Crystal; Space group; Functional; net magnetization [μ_B/atom]
molybdenum(IV) oxide; Pnma; r2SCAN; 0.00